compound  system  method  remark  result
dissociation of adsorbed CH3N(CH)NH into adsorbed CH3N(CH)N and H on Pt(111)  -  optB88-vdW//rev-vdW-DF2  not checked against measurements  ΔE of reaction with adsorbates at infinite separation 0.27 eV
otherwise clean Ge(001)-2×1 under −1.5% in-plane strain  reaction H* + H* → H2(g) (recombinative desorption) at the two atoms of one dimer (Ge-H and Ge-H), 2.48 nm² simulation cell  RPBE//r2SCAN+rVV10  not checked against measurements; other bonds change too; the surface rearranged as it relaxed  reaction energy with products at infinite separation 0.66 eV; ΔE(ads. products), pre-desorption reaction energy 0.70 eV; energy cost of desorbing the gaseous product from the surface -0.03 eV
CHCHCHCHCH* → CHCHCHCCH* + H* on the Si-terminated TaSi2(10-12) surface  -  optB88-vdW//rev-vdW-DF2  not checked against measurements  ΔE of reaction with adsorbates at infinite separation -0.10 eV
the reaction Ti(C6H6)2* → Ti(C6H6)* + C6H6* on Al-terminated Al3Ti(110)  -  optB88-vdW//rev-vdW-DF2  this method puts whole depositions too far uphill  ΔE of reaction with adsorbates at infinite separation -1.18 eV
scission of Ir(CH2CHCH2)2* into Ir(CH2CHCH2)(CH2CCH2)* and H* on the (011) face of IrSi terminated by Si (axes b < a < c)  -  RPBE//rev-vdW-DF2  this method puts whole depositions too far uphill  ΔE of reaction with adsorbates at infinite separation -0.27 eV
the reaction Me-amd* + HCOOH* → HMe-amd* + HCOO* on Cu(111)  HMe-amd: N,N'-dimethylacetamidine, Me-amd: N,N'-dimethylacetamidinate  r2SCAN+rVV10//rev-vdW-DF2  not checked against measurements  ΔE of reaction with adsorbates at infinite separation -0.42 eV
the reaction SiH* → H* + Si* on Si-terminated tetragonal MoSi2(112)  -  r2SCAN+rVV10//rev-vdW-DF2  not checked against measurements; the surface itself rearranges  ΔE of reaction with adsorbates at infinite separation -0.34 eV
dissociation of adsorbed CH3OH into adsorbed CH3O and H on Mo(321)  -  RPBE//rev-vdW-DF2  not checked against measurements  ΔE of reaction with adsorbates at infinite separation -1.70 eV
bare C54-TiSi2(001)  etch step SF6(g) → 3 F (each on 1 Ti) + SF3 (on 1 Si) (SF6 breaking its S-F bond), 1.57 nm² cell  rev-vdW-DF2//r2SCAN+rVV10  not checked against measurements; the surface is metastable, as it has a lower form  reaction energy from the separated reactants to the product -6.92 eV
amorphous SiO2 with 4.1 OH/nm²  reaction Mo(C6H6)2 → Mo(C6H6)* + C6H6, 1.45 nm² periodic slab model  HSE06-D3(BJ)//r2SCAN+rVV10  not checked against measurements; a structure isn't fully relaxed; one patch of a glass that a learned potential made; the slab has a lower form  overall energy change of reaction from isolated reactants to isolated products 2.09 eV
Si0.5Ge0.5(100)-(2×1), with one H on each dimer atom  etch step (*Si)SiH3 + H(g) → *Si• + SiH4(g) (H• breaking the last Si-Si back bond; once the site has reacted with 2 H2), one Si at the site starts with bonds of 1.49, 1.49 and 1.49 Å to H and 2.35 Å to another Si, simulation cell of 1.22 nm²  HSE06-D3(BJ)//r2SCAN+rVV10  not checked against measurements; one random arrangement of the alloy  ΔE_r from isolated reactants to desorbed products -1.17 eV; reaction energy to the adsorbed products, referenced to the separated reactants, excluding desorption -1.54 eV; desorption energy of the gaseous reaction product 0.36 eV
decomposition of adsorbed SiH2 to adsorbed SiH and adsorbed H on silicon-terminated TiSi(210) (indexed with b < c < a)  -  optB88-vdW//rev-vdW-DF2  not checked against measurements  ΔE of reaction with adsorbates at infinite separation 0.26 eV
the reaction cyclo[C(CH(CH3)2)CH(O)CHC(CH2)CHCH]* → cyclo[C(C(CH3)2)CH(O)CHC(CH2)CHCH]* + H* on Ru(0001)  -  rev-vdW-DF2  not checked against measurements  ΔE of reaction with adsorbates at infinite separation -0.04 eV
the reaction Al(N(CH3)2)2(Cp)* → Al(N(CH3)2)(Cp)* + N(CH3)2* on Al/Ni-terminated NiAl(110)  -  optB88-vdW//rev-vdW-DF2  this method puts whole depositions too far uphill  ΔE of reaction with adsorbates at infinite separation 0.24 eV
the reaction TaBr4* → TaBr3* + Br* on Al-terminated Al3Ta(110)  -  r2SCAN+rVV10//rev-vdW-DF2  this method puts whole depositions too far uphill  ΔE of reaction with adsorbates at infinite separation 0.01 eV
stepped (0001) surface of 4H-SiC (bilayer step height), all other surface sites capped by H  reaction BH2* → BH* + H* (decomposition of an adsorbed fragment; the group's H moves to a surface C atom that is two bonds from its site) at two neighbouring atoms of a step's edge (C-BH2 and bare C), 2.62 nm² simulation cell  r2SCAN+rVV10  not checked against measurements; other bonds change too  reaction energy -0.62 eV
amorphous HfO2 with 6.7 OH/nm²  reaction Hf(NMe2)4 → HfC8H24N4(H)* (in which the surface's O-H bond parts, with what it took from the surface in brackets; Hf(NMe2)4 = tetrakis(dimethylamido)hafnium) at a full inhibitor layer of chlorotrimethylsilane (bound by SiMe3Cl + H* → SiC3H9* + HCl; 2.5 per nm²), less one molecule per cell,, 1.19 nm² periodic slab model  HSE06-D3(BJ)//r2SCAN+rVV10  not checked against measurements; a product has no bond to the surface, and might desorb; one patch of a glass that a learned potential made  ΔE, separated reactants → adsorbed products -1.16 eV
reaction Ir(EtCp)(chd)* → Ir(cyclo[CH2CHCHCHCHCH])(EtCp)* + H* on Ir(211)  chd: 1,3-cyclohexadiene  RPBE//rev-vdW-DF2  this method puts whole depositions too far uphill  ΔE of reaction with adsorbates at infinite separation -1.23 eV
bare W(110) slab  reaction HfCl4 → HfCl3* + Cl* at a full inhibitor layer of (dimethylamino)dimethyl(octyl)silane (bound by SiMe2(nOct)(NMe2) → SiC11H26N* + CH3*; 1.3 per nm²), 1.48 nm² periodic slab model  rev-vdW-DF2//r2SCAN+rVV10  not checked against measurements  ΔE, separated reactants → adsorbed products -1.29 eV
dissociation of adsorbed CH2C(O)CHCCHCH into adsorbed CH2C(O)CHCCHC and H on Rh(111)  -  rev-vdW-DF2  not checked against measurements  ΔE of reaction with adsorbates at infinite separation 0.03 eV
amorphous Al2O3 with 7.2 OH per nm²  reaction C6H5S* + H2 → PhSH + H* at a full inhibitor layer of benzenethiol (bound by PhSH + OH* → C6H5S* + H2O; 2.7 per nm²), 1.11 nm² cell  optB88-vdW//r2SCAN+rVV10  r2SCAN+rVV10 missed its lab check on layers' densities and losses; one patch of a glass that a learned potential made; the reference surface relaxed to a lower form; the slab has a lower form  ΔE, separated reactants → adsorbed products 0.81 eV; overall energy change of reaction from isolated reactants to isolated products 1.93 eV; reaction energy for desorption of the gaseous product 1.12 eV
surface reaction SiH2N(C(CH3)(NCH(CH3)2))(CH(CH3)2)(ads) → SiHN(C(CH3)(NCH(CH3)2))(CH(CH3)2)(ads) + H(ads) on Co(0001)  -  optB88-vdW//rev-vdW-DF2  not checked against measurements  ΔE of reaction with adsorbates at infinite separation -0.16 eV
amorphous Si2N2O  reaction Si-O + HBr → Si-Br + H-O of one molecule with one Si-O bond, at one 1.63 Å bond picked for a low transition state and for a low product, with the attacked Si bonded to 3 O and 1 N, and the leaving O to 2 Si at an angle of 120° to the bond  r2SCAN+rVV10  this method missed its lab check on reaction energies; a learned potential made the glass; the attacked bond doesn't fully break  reaction energy relative to the gas-phase molecule and the pristine glass (negative = exothermic) -0.16 eV
reaction AlH* → Al* + H* on Al-terminated θ-CuAl2(001)  -  RPBE//rev-vdW-DF2  this method puts whole depositions too far uphill  ΔE of reaction with adsorbates at infinite separation -0.03 eV
reaction Ta(HI)N* → TaN* + HI* on N-terminated ε-TaN(10-11)  -  r2SCAN+rVV10//rev-vdW-DF2  this method puts whole depositions too far uphill  ΔE of reaction with adsorbates at infinite separation -0.32 eV
Si4O5N2 in the amorphous state  reaction Si-N + H2O → Si-OH + H-N of one molecule with one Si-N bond, attack on Si bonded to 2 O and 2 N, at one 1.75 Å bond chosen for a low-energy TS, the leaving N linking 3 Si with angles of 115° and 129° to that bond  r2SCAN+rVV10  this method missed its lab check on reaction energies; a learned potential made the glass; the attacked bond doesn't fully break  reaction energy relative to the gas-phase molecule and the pristine glass (negative = exothermic) -0.44 eV
reaction SiCl* + H* → HCl* + Si* on Co/Si-terminated CoSi(100) precovered with 16.2 Si per nm²  periodic surface cell of 1.17 square nanometres  RPBE//rev-vdW-DF2  not checked against measurements; the surface itself rearranges; the layer rearranges into a lower form than its reference; an adsorbed state may be short-lived; the layer is metastable  ΔE of reaction with adsorbates at infinite separation 1.43 eV
SiH2OCH(CH2N(CH3)2)(CH3)* → dmap* + SiH2* on Si-terminated NiSi2(111)  dmap: 1-dimethylamino-2-propoxide  optB88-vdW//rev-vdW-DF2  not checked against measurements  ΔE of reaction with adsorbates at infinite separation 0.05 eV
NH2/NH-terminated amorphous Si3N4 (4.3 NH2/nm², 4.3 NH/nm²)  reaction Mo(MeCp)(CO)2(NO) → Mo(MeCp)(CO)(NO)* + CO (Mo(MeCp)(CO)2(NO) = dicarbonyl(methylcyclopentadienyl)(nitrosyl)molybdenum) at a full inhibitor layer of acetic acid (bound by AcOH + NH2* → C2H3O2* + NH3; 4.3 per nm²), 1.16 nm² periodic slab model  optB88-vdW//r2SCAN+rVV10  not checked against measurements; its edge-sharing tetrahedra may be unusually reactive; one patch of a glass that a learned potential made; the slab has a lower form  ΔE, separated reactants → adsorbed products 0.95 eV; overall energy change of reaction from isolated reactants to isolated products 1.21 eV
amorphous TiO2 with 4.1 OH/nm²  reaction BuPO3H2* → BuPO3H2 at a full inhibitor layer of butylphosphonic acid (bound by BuPO3H2 + OH* → PC4H10O3* + H2O; 3.4 per nm²), 1.46 nm² periodic slab model  rev-vdW-DF2//r2SCAN+rVV10  r2SCAN+rVV10 missed its lab check on layers' densities and losses; one patch of a glass that a learned potential made  ΔE_rxn to the adsorbed products 1.09 eV; reaction energy with products at infinite separation 2.52 eV; reaction energy for desorption of the gaseous product 1.43 eV
reaction AlCpI* → Al(Cp)* + I* on Al-terminated γ-TiAl(110)  -  r2SCAN+rVV10//rev-vdW-DF2  this method puts whole depositions too far uphill; the slab's lower magnetic state isn't used  ΔE of reaction with adsorbates at infinite separation 0.03 eV
the reaction Ru(Cp)* → Ru* + (Cp)* on Al-terminated RuAl(100)  -  optB88-vdW//rev-vdW-DF2  this method puts whole depositions too far uphill  ΔE of reaction with adsorbates at infinite separation 1.34 eV